Simulation summary

| Crystal | System | Theory | Remark | Barrier height ΔE‡ referenced to the adsorbed reactant state [eV] | Transition-state energy relative to the separated reactants [eV] | Reverse energy barrier from the product state before desorption [eV] | Overall energy barrier including desorption (largest rise from any state to a subsequent one) [eV] |
|---|---|---|---|---|---|---|---|
| (101) face of α-cristobalite (SiO2) bearing 4.9 single silanols (≡Si–OH) per square nanometre | reaction O-AlEt2* + N2O → O-AlEt(OEt)* + N2 (oxidant's insertion; following O-H* + AlEt3 → O-AlEt2* + C2H6; the grafted Al is bonded to one O and one OH of the surface), A_cell = 1.63 nm² | HSE06-D3(BJ)//r2SCAN+rVV10 | not checked against measurements | 1.81 | 1.56 | 5.62 | 1.81 |